First-principles data

a-InGaZnO4, Ga atom (bonded to 4 O; 3.84 Å from the defect) at interstitial H (charge -1; as H on metal; nearest metals Zn at 1.7 Å, In at 1.9 Å, Zn at 2.7 Å, In at 2.9 Å and Ga at 3.3 Å)
functional: HSE06 on r²SCAN geometries
remark: such values missed their lab check; a learned potential made the glass; usually not the lowest form at this charge; includes a lasting rearrangement of the glass
nuclear quadrupole coupling constant C_Q of ⁷¹Ga: 13.0 MHz

alpha-quartz silicon(IV) oxide, carbon-for-silicon substitution complexed with an arsenic-for-silicon substitution, charge state 0, total spin 1/2, approximate point group C1
functional: HSE
remark: this charge is never the stable one
combined contribution of all arsenic atoms to the net spin magnetisation: 0.38 electrons
combined contribution of all carbon atoms to the net spin magnetisation: 0.00 electrons
combined contribution of all oxygen atoms to the net spin magnetisation: 0.61 electrons
combined contribution of all silicon atoms to the net spin magnetisation: 0.01 electrons